Ir-Ga compound IrGa3 (Cmcm, no. 63) by r²SCAN -> Ir 5d contribution to N(E_F) in states per eV per Ir atom 0.32, Ga 4s contribution to N(E_F) in states per eV per Ga atom 0.053, Ga 4p contribution to N(E_F) in states per eV per Ga atom 0.22
KPuTeS (R3m, no. 160) by r²SCAN+rVV10 -> absolute local spin moment on Pu including SOC 4.61 μB, total spin magnetic moment with spin-orbit coupling 4.86 μB per formula unit